* Zn2MgAl2 in I4/mmm: vdW-DF-cx formation energy from the elements -0.02 eV atom⁻¹
* Sr₂Ru₄Ge₂AsP in Amm2, (100) in-plane biaxial strain of +2%: HSE (remark: doubtful) density of states N(E) averaged over approximately E_F ± 0.2 eV 0.324 states/eV per atom
* FeNi₇ in Fm3̄m: GGA-PBEsol formation energy from the elements -0.03 eV atom⁻¹
* Cu₃SbS₄ in I4̄2m, constrained to the Cu₃SbSe₄ lattice: DFT-LDA density of states N(E) averaged over approximately E_F ± 0.2 eV 0.497 states/eV per atom
* CrIr2 in C2/m: GGA-PBEsol B_0 332 GPa
* HfAuAl in P6̄m2: GAM in-plane ρλ product 17.12 10⁻¹⁶ Ω m², product of resistivity and electron mean free path along the c direction 9.891 10⁻¹⁶ Ω m²
* YCoAl₅ in P4/mmm, +3% [100] uniaxial strain, lateral dimensions fixed: HSE (remark: without LO-TO splitting) ω_max(Γ) 396 cm^-1
* SbSeCl in C2/m, (100) in-plane biaxial strain of +3%: HSE06+D3 atomic volume 29.3 Å³/atom